## AlSrSiN₃ (Cc)
r²SCAN results
ΔHf: -1.47 eV/atom